Computed values

Sr3Cd2InAl6Sb3 (space group P31m, trigonal)
functional: PBEsol
calculated band-gap energy: 0.00 eV

Na2BaCdSb2 (space group Pmc2_1, orthorhombic)
functional: r2SCAN
calculated band-gap energy: 0.41 eV